Simulation summary

cubic CrTl$_2$Cl$_6$ (space group Fm$\bar{3}$m) by r²SCAN+U+rVV10 -> calculated band gap 0.00 eV